DFT results

Q: What does SevenNet-0 (machine-learned potential) give for Sr₈Ir₄Fe₃Co in #160?
A: The lowest zone-center optical phonon frequency (negative if imaginary) is 43.43 cm⁻¹.

Q: What does DFT-HSE06 give for HfTaNbWC₄ in #8 (-1% uniaxial strain along [001])?
A: The N(E) within ~0.2 eV of EF is 0.241 states/eV per atom, the strain energy Es is 1.898 meV per atom and the σ (uniaxial, tension positive) is -5.492 GPa.